DFT results

We ran PBEsol on In on the Sn site in SrSnS3 in Pnma (12.5% In-doped) and found that its cell length a is 8.074 Å, its b-axis lattice constant is 3.880 Å, its cell parameter along the c axis is 14.16 Å, its doped-site bond distance d_avg, averaged over the 6 nearest neighbours is 2.631 Å and its relative change in volume per atom is -0.052 %.
We ran rSCAN on Rb2NaCoF6 in Fm-3m and found that its highest spin moment of any atom is 3.207 Bohr magnetons.
We ran r2SCAN on Li4ClF3 in Pm-3m and found that its atomic volume is 10.6 Å³/atom.
We ran MACE-MPA-0 (machine-learned potential) on a neutral Al vacancy in L21-Ni2TiAl (32-atom simulation cell, with respect to the elemental phases) and found that its defect formation enthalpy ΔH_f is 3.09 eV.
When B substituting for N (next to 3 Mo and 3 W) in TaWMo2N4 in P3m1 (6.25% B) is calculated with PBEsol, the N(E) within ~0.4 eV of E_F is 0.331 states/eV per atom.
We ran PBEsol on Nb8Ni2SnSi in P422 and found that its theoretical density is 8.467 g/cm³, its ⟨d_NN⟩ is 2.551 Å, its cell length a is 6.255 Å, its cell parameter along the c axis is 5.051 Å, its average distance from Si to its 10 nearest neighbors is 2.714 Å and its average distance from Sn to its 10 nearest neighbors is 2.743 Å.
When the (100) surface plane of MgGaN in P4/nmm (6.3 Å slab) is calculated with PBE, the calculated energy gap is 0.00 eV.
When a neutral N vacancy in ordered Al0.5Ga0.5N in R-3m (28-atom simulation cell, with respect to the elemental phases) is calculated with PBE, the defect formation enthalpy ΔH_f is 3.75 eV.
We ran LAK on Na2Mg2SbP in Cm (remark: doubtful: it includes the strain energy of another functional's geometry) and found that its E_f is -0.48 eV/atom.
We ran LDA on a sheet of InGaSe2 in P3m1 (2 layers) (remark: doubtful) and found that its valence band maximum below the vacuum level is 5.90 eV.
When a neutral Mo-on-W antisite in ordered W0.25Mo0.75 in R-3m (32-atom supercell, W-rich conditions) is calculated with PBEsol, the defect formation enthalpy ΔH_f is 0.01 eV.
When the (10-11) surface plane of potassium phosphide (K3P) in P6_3/mmc (8.9 Å slab) is calculated with r2SCAN, the CBM depth below vacuum is 1.87 eV.